r²SCAN+rVV10 run on Ru(C5H4C2H5)2 adsorbed on a bare Ti(0001) slab, adsorbed as the whole molecule, 0.84 per square nanometre (remark: partly dissociated, with a bond stretched by over 18%; may include a change of the slab's magnetic state; the slab's magnetism is unchecked; the slab's magnetism is probably much exaggerated; at best metastable, as a reacted form is lower in r2SCAN+rVV10) finished: shortest bond length between an Ru atom of the adsorbate and an Ti atom of the surface = 2.37 Å, largest change in Ru–C bond distance upon adsorption = 1.887 Å, largest Δr(C–C) upon adsorption = 0.157 Å, largest change in C–H bond distance upon adsorption = 0.050 Å